Calculated properties

An O atom (bonded to 2 Si at 1.65 Å with an angle of 150°; 3.8 Å from the defect's centre; 0.2 Å into the Si0.75Ge0.25 from the interface) at interstitial H (charge +1; 3.8 Å into the Si0.75Ge0.25 from the interface) in a stack of SiO2 on Si0.75Ge0.25(001) strained to Si was studied in HSE06 (remark: one small model of the interface; the alloy is an ordered stand-in), where its IAO atomic charge of oxygen in the electronic ground state equals -0.88 e.
PtCu3 (Pm-3m) was studied in r2SCAN + Boltzmann transport with electron-phonon scattering (remark: this method missed its lab check), where its intrinsic (phonon-limited) resistivity ρ at 295 K equals 3.15 micro-ohm cm and its phonon-limited electron mean free path at 295 K, calculated as ρλ divided by the phonon-limited resistivity equals 28.0 nm.
Within HISS, V_O defect in amorphous In-Ga-Zn oxide, In/Ga/Zn = 10/1/1 (177-atom sample no. 2) (remark: a learned potential made the glass; not checked against measurements) is found to have an E<sub>C</sub> − ε(+2/0) with each charge state at its lowest-energy site of -0.45 eV.
Within r2SCAN, Sc-doped wurtzite AlN (33.3% of cations replaced), dopants in full columns along [0001] (stress-free, Al32Sc16N48 cell, single domain) is found to have a stiffness coefficient C11 of 314 GPa, a stiffness coefficient C12 of 147 GPa, a stiffness coefficient C13 of 129 GPa, a stiffness coefficient C33 of 230 GPa and a stiffness coefficient C44 of 103 GPa.